DFT results

crystal, symmetry, system, functional, remark, result
diamond cubic Si, -, "point defect Mg_i, charge state +2", HSE06, -, diagonal element of the isotropic on-site force-constant matrix of Mg 8.7 eV/Å²
alpha-Al2O3, -, "point defect Mg_Al, charge state -1", PBEsol, -, Mg self-force constant along the softest principal axis 13.4 eV/Å²; on-site IFC of Mg (intermediate axis) 17.2 eV/Å²; on-site spring constant k_max of magnesium in the direction of greatest stiffness 17.2 eV/Å²
zinc blende GeSi, -, "point defect Mg_Ge, ordered structure, -2 charge state", HSE06, -, diagonal element of the isotropic on-site force-constant matrix of Mg 8.9 eV/Å²
monoclinic Ga2O3, -, "point defect Mg_Ga, octahedral Ga site, -1 charge state", HSE06, -, Mg self-force constant along the softest principal axis 9.4 eV/Å²; on-site IFC of Mg (intermediate axis) 13.2 eV/Å²; on-site spring constant k_max of magnesium in the direction of greatest stiffness 13.3 eV/Å²
β-Si3N4, P63/m, "point defect Mg_Si, charge state -2", r2SCAN, -, Mg self-force constant along the softest principal axis 15.9 eV/Å²; on-site IFC of Mg (intermediate axis) 18.3 eV/Å²; on-site spring constant k_max of magnesium in the direction of greatest stiffness 21.5 eV/Å²
ZnInGaO4, R3m, "point defect Mg_In, ordered structure, +1 charge state", HSE06, -, Mg self-force constant along the softest principal axis 4.9 eV/Å²; on-site IFC of Mg (intermediate axis) 13.1 eV/Å²; on-site spring constant k_max of magnesium in the direction of greatest stiffness 13.3 eV/Å²
zinc-blende GaAs, F-43m, "interstitial Mg, charge +2", r2SCAN, -, diagonal element of the isotropic on-site force-constant matrix of Mg 7.2 eV/Å²
c-BN, -, "point defect Mg_B, net charge: +1, number of unpaired electrons: 2", HSE06, "rough, as its spin state depends on the k-points", Mg self-force constant along the softest principal axis 23.8 eV/Å²; on-site IFC of Mg (intermediate axis) 23.8 eV/Å²; on-site spring constant k_max of magnesium in the direction of greatest stiffness 29.3 eV/Å²
3C-SiC, -, "point defect Mg_Si, charge state -2", PBEsol, -, diagonal element of the isotropic on-site force-constant matrix of Mg 14.1 eV/Å²
bixbyite In2O3, Ia-3, "interstitial Mg, charge +2", PBEsol, -, Mg self-force constant along the softest principal axis 9.9 eV/Å²; on-site IFC of Mg (intermediate axis) 9.9 eV/Å²; on-site spring constant k_max of magnesium in the direction of greatest stiffness 11.2 eV/Å²